DFT results

## a-SiO₂ (4.1 OH/nm²), reaction O-H* + SiMe2(NMe2)2 → O-SiMe2(NMe2)* + HNMe2 (SiMe2(NMe2)2 = bis(dimethylamino)dimethylsilane), 10 Pa gas pressure, 1.45 nm² cell
transition-state theory on ωB97M-V//r2SCAN+rVV10 results
remark: r2SCAN+rVV10 missed its lab check on sticking probabilities; one patch of a glass that a learned potential made; the slab has a lower form
log10 of the net turnover frequency in s⁻¹ at 150 °C, neglecting competing reactions: 3.4
log10 of the net turnover frequency in s⁻¹ at 250 °C, neglecting competing reactions: 1.9
log10 of the net turnover frequency in s⁻¹ at 350 °C, neglecting competing reactions: 0.8
log10 of the net turnover frequency in s⁻¹ at 450 °C, neglecting competing reactions: 0.1